First-principles data

Q: What does r2SCAN give for a Ga atom (bonded to 5 O; 3.55 Å from the defect) at an O vacancy (charge +2; the missing O was bonded to 2 In and 1 Zn; nearest metals In at 2.2 Å, In at 2.5 Å, Zn at 2.7 Å, Ga at 3.4 Å and Ga at 3.5 Å) in amorphous mixed oxide of indium, gallium and zinc in the atomic proportions 1:3:2 (remark: such values missed their lab check; a learned potential made the glass; includes a lasting rearrangement of the glass; the sign means little, as η is near 1)?
A: The quadrupole coupling C_Q of ⁷¹Ga is -18.2 MHz and the field-gradient asymmetry η is 0.98.

Task: estimate the r2SCAN result for a Ga atom (bonded to 5 O; to 4 O without the defect; 2.72 Å from the defect) at interstitial H (charge -1; as a hydroxyl; nearest metals Ga at 2.4 Å, Ga at 2.6 Å, Ga at 2.7 Å, Ga at 2.8 Å and Ga at 2.9 Å) in a-Ga2O3 (remark: such values missed their lab check; a learned potential made the glass; metals trap two of the electrons, and in HSE06 such forms are almost never as stable as charge +1; includes a lasting rearrangement of the glass).
Answer: quadrupole coupling C_Q of ⁷¹Ga -14.5 MHz and field-gradient asymmetry η 0.83

Q: What does LAK on r2SCAN geometries give for a Ga atom (bonded to 4 O at 1.82 to 1.89 Å) in a-InGaZnO4 (defect-free, quenched sample 4) (remark: such values missed their lab check; a learned potential made the glass)?
A: The quadrupole coupling C_Q of ⁷¹Ga is -12.4 MHz.

Task: estimate the HSE06 on r2SCAN geometries result for a Ga atom (neighbours O at 1.83, 1.86 and 1.92 Å; H at 1.55 Å; nearest metal Zn at 2.95 Å; 1.55 Å from the defect) at interstitial H (charge -1; as H on metal; nearest metals Ga at 1.6 Å, Ga at 2.9 Å, Ga at 3.1 Å, In at 3.2 Å and In at 3.2 Å) in amorphous mixed oxide of indium, gallium and zinc in the atomic proportions 1:4:1 (remark: such values missed their lab check; a learned potential made the glass; usually not the lowest form at this charge; includes a lasting rearrangement of the glass).
Answer: quadrupole coupling C_Q of ⁷¹Ga -23.0 MHz and field-gradient asymmetry η 0.62

Task: estimate the HSE06 on r2SCAN geometries result for a Ga atom (bonded to 5 O; 2.93 Å from the defect) at interstitial H (charge -1; as a hydroxyl; nearest metals Ga at 2.5 Å, In at 2.6 Å, Ga at 2.6 Å, In at 2.8 Å and Ga at 2.9 Å) in amorphous indium gallium oxide with an atomic In:Ga ratio of 1:2 (remark: such values missed their lab check; a learned potential made the glass; metals trap two of the electrons, and in HSE06 such forms are almost never as stable as charge +1; includes a lasting rearrangement of the glass).
Answer: quadrupole coupling C_Q of ⁷¹Ga 20.2 MHz

Q: What does r2SCAN give for a Ga atom (bonded to 4 O at 1.81 to 1.95 Å) in amorphous mixed oxide of indium, gallium and zinc in the atomic proportions 2:2:1 (defect-free, quenched sample 3) (remark: such values missed their lab check; a learned potential made the glass)?
A: The quadrupole coupling C_Q of ⁷¹Ga is 18.0 MHz and the field-gradient asymmetry η is 0.61.

Q: What does HSE06 on r2SCAN geometries give for a Ga atom (bonded to 4 O; 3.50 Å from the defect) at an O vacancy holding one H (charge -1; as H on metal; the missing O was bonded to 1 In, 1 Ga and 2 Zn; nearest metals In at 1.8 Å, Zn at 2.0 Å, Zn at 2.3 Å, Ga at 2.7 Å and Ga at 3.5 Å) in amorphous mixed oxide of indium, gallium and zinc in the atomic proportions 2:1:1 (remark: such values missed their lab check; a learned potential made the glass; it may ionize in a larger cell; metals trap two of the electrons, and in HSE06 such forms are almost never as stable as charge +1)?
A: The quadrupole coupling C_Q of ⁷¹Ga is 24.4 MHz.

Q: What does LAK on r2SCAN geometries give for a Ga atom (with a share of the trapped electrons; neighbours O at 1.83, 1.92 and 2.01 Å; nearest metal Ga at 2.55 Å; 2.94 Å from the defect) at interstitial H (charge -1; as a hydroxyl; nearest metals Ga at 2.5 Å, Ga at 2.6 Å, Ga at 2.9 Å, Ga at 3.0 Å and Zn at 3.2 Å) in amorphous In-Ga-Zn oxide (In:Ga:Zn = 1:2:1) (remark: such values missed their lab check; a learned potential made the glass; metals trap two of the electrons, and in HSE06 such forms are almost never as stable as charge +1)?
A: The quadrupole coupling C_Q of ⁷¹Ga is -27.5 MHz and the field-gradient asymmetry η is 0.55.

Task: estimate the LAK on r2SCAN geometries result for a Ga atom (bonded to 4 O; 3.96 Å from the defect) at interstitial H (charge -1; as H on metal; nearest metals Zn at 1.7 Å, In at 1.9 Å, Zn at 2.5 Å, Ga at 3.0 Å and In at 3.1 Å) in amorphous mixed oxide of indium, gallium and zinc in the atomic proportions 3:1:1 (remark: such values missed their lab check; a learned potential made the glass; usually not the lowest form at this charge).
Answer: quadrupole coupling C_Q of ⁷¹Ga 15.4 MHz

Task: estimate the HSE06 on r2SCAN geometries result for a Ga atom (bonded to 4 O; 2.90 Å from the defect) at an O vacancy (charge +2; the missing O was bonded to 1 In, 1 Ga and 2 Zn; nearest metals Zn at 2.3 Å, Zn at 2.3 Å, Ga at 2.9 Å, Ga at 3.2 Å and In at 3.7 Å) in amorphous mixed oxide of indium, gallium and zinc in the atomic proportions 4:2:3 (remark: such values missed their lab check; a learned potential made the glass; includes a lasting rearrangement of the glass).
Answer: quadrupole coupling C_Q of ⁷¹Ga 12.2 MHz

Task: estimate the HSE06 on r2SCAN geometries result for a Ga atom (bonded to 4 O; to 5 O without the defect; 2.95 Å from the defect) at an O vacancy holding one H (charge -1; as H on metal; the missing O was bonded to 1 In and 2 Ga; nearest metals Zn at 1.7 Å, In at 1.8 Å, In at 2.3 Å, In at 2.4 Å and Ga at 3.5 Å) in amorphous mixed oxide of indium, gallium and zinc in the atomic proportions 4:1:1 (remark: such values missed their lab check; a learned potential made the glass; metals trap two of the electrons, and in HSE06 such forms are almost never as stable as charge +1).
Answer: quadrupole coupling C_Q of ⁷¹Ga 23.3 MHz